Computed values

the Ni-Fe compound NiFe (C2, no. 5) was studied in PET-OMat-S (machine-learned potential), where its formation energy from the elements equals 0.0 eV atom⁻¹.
Within HSE06@PBE, neutral antisite silicon on the germanium sublattice (SiGe) (6-fold site) in SnGe₄SiN₈ (C2/m, no. 12) (28 atoms per supercell) is found to have a calculated width of the largest electronic gap close to EF of 2.404 eV and a calculated energy gap between occupied and unoccupied states of 2.404 eV.
In the lab, RuP4 (P-1) shows a band gap of 0.64 eV (h, triclinic, powder, 400 to 550 K, thermal gap, twice the resistivity activation energy, resistivity vs temperature). β-RuP4 (P-1) was studied in DFT-LDA, where its calculated energy band gap equals 1.1 eV.
Within r2SCAN meta-GGA, a neutral aluminum monovacancy (VAl) (site 5 of 5) in GaAl₅P₆ (gallium aluminum phosphide) (P3m1, no. 156) (pure-element reservoirs, 36-atom supercell) (remark: doubtful: it includes the strain energy of another functional's geometry) is found to have a defect formation enthalpy ΔHf of 5.6 eV.
An isolated sheet of W₂MoTe₂SSe₃ was studied in DFT (PBE), where its enthalpy of mixing from the two-dimensional end members W₂MoS₃Se₃ and W₂MoTe₃Se₃ of the same structure type equals 3.329 meV/atom.
The (10-10) surface of NiCuSb2 (P-3m1) (14.0 Å film) was studied in AM05, where its workfunction equals 4.3 eV.
Within PET-MAD-S 1.6 (machine-learned potential), substitutional tellurium on the arsenic site (TeAs) (site 2 of 2) in Al₂PAs (Cm, no. 8) (site fraction 1/12) is found to have an energy of substitution of 0.3 eV.
MoSeTe (C2/m, no. 12) was studied in GLLB-SC, where its CBM effective mass equals 0.58 mₑ.